DFT results

According to HISS, a (010)-oriented orthorhombic TiRu6Al5 surface (#65) (12.7 Å thin film) has an average DOS within approximately ±0.2 eV of the Fermi level of 0.404 states/eV per atom.
According to BLYP, the (100) surface of SrMoNiP2 (I-4m2) (7.8 Å film) has an average DOS within approximately ±0.2 eV of the Fermi level of 0.535 states/eV per atom.
According to HSE12s, a (311)-oriented cubic VIr3 surface (#221) (6.9 Å thin film) has an average DOS within approximately ±0.2 eV of the Fermi level of 0.716 states/eV per atom.
At the r2SCAN meta-GGA level, a (110)-oriented cubic Hf2MnRh surface (#225) (11.2 Å thin film) shows an average DOS within approximately ±0.2 eV of the Fermi level of 0.542 states/eV per atom, an electron spin polarization in an energy window around EF of -28.57 % and a maximum local spin moment of 3.357 μB.
According to WC, a (001)-oriented orthorhombic MgInBi surface (#62) (12.8 Å thin film) has an average DOS within approximately ±0.2 eV of the Fermi level of 0.285 states/eV per atom.
According to r2SCAN meta-GGA, a (100)-oriented tetragonal ScTi2PtN surface (#140) (8.5 Å thin film) has an average DOS within approximately ±0.2 eV of the Fermi level of 0.551 states/eV per atom.
At the LDA (VWN) level, tetragonal VPt (#123) shows an average DOS within approximately ±0.2 eV of the Fermi level of 0.709 states/eV per atom and a mean magnitude of the group velocity on the Fermi surface of 4.540 10⁵ m/s.
According to HSE03, a (100)-oriented tetragonal Ni2Si surface (#129) (15.3 Å thin film) has an average DOS within approximately ±0.2 eV of the Fermi level of 0.191 states/eV per atom.
According to HSE06 hybrid DFT, a (001)-oriented orthorhombic ZrMoSi surface (#62) (4.1 Å thin film) has an average DOS within approximately ±0.2 eV of the Fermi level of 0.817 states/eV per atom.
According to HSE06 hybrid DFT, a (100)-oriented orthorhombic Ta3Pd surface (#65) (8.6 Å thin film) has an average DOS within approximately ±0.2 eV of the Fermi level of 0.743 states/eV per atom.
At the DFT (PBEsol) level, a (0001)-oriented rhombohedral Cu3Si2 surface (#166) (9.8 Å thin film) shows an average DOS within approximately ±0.2 eV of the Fermi level of 0.428 states/eV per atom.
At the r2SCAN meta-GGA level, hexagonal Mg3Y3IrPt2 (#189) shows an average DOS within approximately ±0.2 eV of the Fermi level of 0.620 states/eV per atom.
According to DFT-LDA, a (11-20)-oriented rhombohedral In5P4As surface (#166) (5.8 Å thin film) has an average DOS within approximately ±0.2 eV of the Fermi level of 0.716 states/eV per atom.
According to HSE06 hybrid DFT, the (100) surface of CePdAl3 (I4mm) (6.4 Å film) has an average DOS within approximately ±0.2 eV of the Fermi level of 0.871 states/eV per atom.
According to HSE06 hybrid DFT, FeB-type ZrGe has an average DOS within approximately ±0.2 eV of the Fermi level of 0.181 states/eV per atom.
According to r2SCAN meta-GGA, a slab model of the (100) surface of BaAg3In (thickness ≈ 8 Å, Cu substituted for the outermost Ag) has an average DOS within approximately ±0.2 eV of the Fermi level of 0.509 states/eV per atom.